DFT results

(010) surface of polar orthorhombic (Pmn21) HfO2, with water at a chemical potential of -1.0 eV from a free molecule's energy at 0 K, lowest termination found by r²SCAN+rVV10 (remark: not checked against measurements) -> water surface coverage 3.9 H2O per nm²